## ordered LaP0.2Sb0.8 (I4/mmm, no. 139), neutral V_Sb center (site 2 of 2), 30-atom host supercell, chemical potentials taken from the elemental phases
DFT-LDA results
remark: doubtful: it includes the strain energy of another functional's geometry
ΔE_f: 3.28 eV

## Sc2Pt4Zn3 (C2/m)
DFT (PBEsol) results
density of electronic states g(E) within roughly 0.4 eV on either side of the Fermi level: 0.333 states/eV per atom

## TiAg2Al (P4/mmm), (110) surface, 4.2 Å film
r2SCAN meta-GGA results
E_vac − E_F: 4.28 eV

## Au2Si2Sm (I4/mmm, no. 139)
SCAN+rVV10 results
density of electronic states g(E) within roughly 0.2 eV on either side of the Fermi level: 1.028 states/eV per atom
near-E_F spin polarization: 74.09 %
highest spin magnetic moment among all atomic sites: 5.371 μB